{"compound": "C15H13BrN2O", "space_group": "P21", "method": "r2SCAN+rVV10", "O-site Vzz [×10²¹ V/m²]": -13.7, "EFG asymmetry parameter η at the O site": 0.41, "O quadrupolar coupling constant CQ (absolute value) [MHz]": 8.48, "O NQR frequency ν_NQR (highest line) [MHz]": 2.47, "Br-site Vzz [×10²¹ V/m²]": 72.4, "EFG asymmetry parameter η at the Br site": 0.11}
{"compound": "CaLa6Se8", "space_group": "Fm-3m", "method": "r2SCAN+rVV10", "Ca-site Vzz [×10²¹ V/m²]": 0.00, "La-site Vzz [×10²¹ V/m²]": -1.38, "EFG asymmetry parameter η at the La site": 0.11, "La quadrupolar coupling constant CQ (absolute value) [MHz]": 6.85, "La NQR frequency ν_NQR (highest line) [MHz]": 1.47}
{"compound": "Pd3AuGa", "space_group": "P-1, #2", "method": "r2SCAN", "Ga-site Vzz [×10²¹ V/m²]": 6.01, "EFG asymmetry parameter η at the Ga site": 0.15, "Ga quadrupolar coupling constant CQ (absolute value) [MHz]": 24.8, "Ga NQR frequency ν_NQR (highest line) [MHz]": 12.5}
{"compound": "Ca2Ru3CuGe4", "space_group": "P-4m2", "method": "r2SCAN", "Ca-site Vzz [×10²¹ V/m²]": -2.34, "EFG asymmetry parameter η at the Ca site": 0.33, "Ca quadrupolar coupling constant CQ (absolute value) [MHz]": 2.31, "Ca NQR frequency ν_NQR (highest line) [MHz]": 0.489, "Cu-site Vzz [×10²¹ V/m²]": 1.90, "EFG asymmetry parameter η at the Cu site": 0.00}
{"compound": "NaSr3PtO6", "space_group": "R-3c, #167", "method": "r2SCAN", "Na-site Vzz [×10²¹ V/m²]": -1.40, "EFG asymmetry parameter η at the Na site": 0.00, "Na quadrupolar coupling constant CQ (absolute value) [MHz]": 3.53, "Na NQR frequency ν_NQR (highest line) [MHz]": 1.76, "Sr-site Vzz [×10²¹ V/m²]": -5.72, "EFG asymmetry parameter η at the Sr site": 0.33}
{"compound": "Tl2SeI2Br4", "space_group": "I4/m", "method": "r2SCAN+rVV10", "Tl-site Vzz [×10²¹ V/m²]": 0.78, "EFG asymmetry parameter η at the Tl site": 0.00, "Se-site Vzz [×10²¹ V/m²]": -9.59, "EFG asymmetry parameter η at the Se site": 0.00, "I-site Vzz [×10²¹ V/m²]": 63.9, "EFG asymmetry parameter η at the I site": 0.00}
{"compound": "Sc2TaIr5B2", "space_group": "P4/mbm, #127", "method": "r2SCAN", "Sc-site Vzz [×10²¹ V/m²]": 0.90, "EFG asymmetry parameter η at the Sc site": 0.04, "Sc quadrupolar coupling constant CQ (absolute value) [MHz]": 4.79, "Sc NQR frequency ν_NQR (highest line) [MHz]": 1.03, "Ta-site Vzz [×10²¹ V/m²]": -5.63, "EFG asymmetry parameter η at the Ta site": 0.00}
{"compound": "Cs2AgVBr6", "space_group": "Fm-3m, #225", "method": "r2SCAN+U+rVV10", "Cs-site Vzz [×10²¹ V/m²]": 0.42, "EFG asymmetry parameter η at the Cs site": 0.00, "Cs quadrupolar coupling constant CQ (absolute value) [MHz]": 0.035, "Cs NQR frequency ν_NQR (highest line) [MHz]": 0.008, "Ag-site Vzz [×10²¹ V/m²]": 0.078, "EFG asymmetry parameter η at the Ag site": 0.13}
{"compound": "C6H5ClIN", "space_group": "P212121, #19", "method": "r2SCAN+rVV10", "N-site Vzz [×10²¹ V/m²]": -8.33, "EFG asymmetry parameter η at the N site": 0.31, "N quadrupolar coupling constant CQ (absolute value) [MHz]": 4.12, "N NQR frequency ν_NQR (highest line) [MHz]": 3.41, "I-site Vzz [×10²¹ V/m²]": 108, "EFG asymmetry parameter η at the I site": 0.05}
{"compound": "Sr2MnRh4As3", "space_group": "P-4m2, #115", "method": "r2SCAN", "Sr-site Vzz [×10²¹ V/m²]": 1.10, "EFG asymmetry parameter η at the Sr site": 0.16, "Sr quadrupolar coupling constant CQ (absolute value) [MHz]": 8.11, "Sr NQR frequency ν_NQR (highest line) [MHz]": 1.35, "Mn-site Vzz [×10²¹ V/m²]": 2.08, "EFG asymmetry parameter η at the Mn site": 0.00}
{"compound": "Ag2MgCoF6", "space_group": "P21/c, #14", "method": "r2SCAN+U", "Co-site Vzz [×10²¹ V/m²]": 9.52, "EFG asymmetry parameter η at the Co site": 0.11, "Co quadrupolar coupling constant CQ (absolute value) [MHz]": 96.7, "Co NQR frequency ν_NQR (highest line) [MHz]": 20.7}
{"compound": "Ca5Bi3", "space_group": "P63/mcm", "method": "r2SCAN+rVV10", "Bi-site Vzz [×10²¹ V/m²]": 12.7, "EFG asymmetry parameter η at the Bi site": 0.64, "Bi quadrupolar coupling constant CQ (absolute value) [MHz]": 129, "Bi NQR frequency ν_NQR (highest line) [MHz]": 20.8}